Computed values

## rutile SnO2 [P42/mnm], Ti_Sn, charge +1, spin 1/2, about C2v symmetry, nucleus: Sn with 6 O at 2.02 to 2.20 Å, 2.2 Å from the atom with the most spin, mean of 2 alike
DD-PBE0 on HSE06 geometries results
remark: the isotropic part lacks core polarization
isotropic ¹¹⁹Sn hyperfine coupling a: 109 MHz
axial ¹¹⁹Sn hyperfine coupling b (A∥ = a + 2b): 5.92 MHz